With RPBE, we obtain for the (211) face of Tc7U4Ge6 (Im-3m, no. 229) (remark: on (211), nearest to Tc) a RPBE energy barrier for dissociative chemisorption of N2(g) of 0.16 eV.

With r2SCAN, we obtain for the (0001) face of Hf4N5 (R-3m, no. 166) (remark: on (0001), O next to Hf, H to Hf and N) a dissociation barrier of adsorbed H2O (r2SCAN) of 0.37 eV and an energy of the H2O dissociation transition state with the r2SCAN functional of -0.17 eV.

With PBEsol, we obtain for In2GeTe (P-4m2, no. 115) a net spin moment of 0.0 μB/atom.

Calculations on CsGe2SiP3 (C2/m, no. 12) with r2SCAN+rVV10 yield a B0 of 28 GPa.

With the study of adsorption in BEEF-vdW (on RPBE's structures), we obtain for the (001) face of Ti2CN (P4/nmm, no. 129) (slab: large) a Bayesian error estimate σ for the adsorption energy of hydrogen (BEEF-vdW) of 0.13 eV.

Calculations on W3KSi6 (P4/nmm, no. 129) (no spin) with r2SCAN+rVV10 yield a mean atomic volume of 20 Å3/atom.

Calculations on InRa2Sb2F (P212121, no. 19) with r2SCAN+rVV10 yield a G-modulus of 17 GPa and a tensile modulus of 43 GPa.

With r2SCAN+U, we obtain for NiNd2O4 (I4/mmm, no. 139) (remark: 4f moments left out) a net spin moment of 0.0 μB/atom.

Calculations on Al8Tc9Ge10 (I4mm, no. 107) with r2SCAN yield a formation energy from the elements of -0.4 eV/atom.

With r2SCAN, we obtain for CuTlF3 (I4/mcm, no. 140) a net spin moment of 0.0 μB/atom.

Calculations on Ta4Tl2O11 (R-3c, no. 167) with HSE06 yield a mean atomic volume of 13 Å3/atom.

With PBEsol, we obtain for the (101) face of InNiNd2 (Cmcm, no. 63) (no spin) an electron work function of 3.4 eV.

With r2SCAN, we obtain for Ta2LaNaO7 (Ima2, no. 46) a mean atomic volume of 13 Å3/atom.

Calculations on the (0001) surface of TiNb2S6 (P63/mcm) with vdW-DF3-opt2 yield a surface energy γ of 0.2 J m-2.

With r2SCAN, we obtain for the (001) face of Cr4K2O13 (P21/c, no. 14) (no spin) a surface energy γ of 0.2 J m-2.

Calculations on 2H-VSe2 with r2SCAN+rVV10 yield a computed difference between the minimum direct gap and the fundamental band gap of the freestanding monolayer of 0.00 eV, an isolated-layer ionization energy IE (work function if metallic) of 5.93 eV, a ΔE_vac across an isolated layer of 0.00 eV, a computed band gap increase from bulk to freestanding monolayer of 0.28 eV and an areal magnetization of an isolated monolayer of 10.4 μB per nm².